First-principles data

Formula; Symmetry; Theory; Formation energy [eV/atom]
RbK3Pt2C4; P-3m1; r2SCAN+rVV10; -0.13
Li2ZrSiO5; P-1; r2SCAN; -3.02